DFT results

formula & space group & system & method & binding energy of one added Cu atom [eV] & volume that one added Cu atom takes up [Å³] & change of the cell's net moment with one Cu atom added [μB] \\
\hline
Sn₉Cu₈NiMg₉ & P31m & native Cu interstitial (Cuᵢ) & DFT (r2SCAN) & -0.14 & 3.4 & 0.00 \\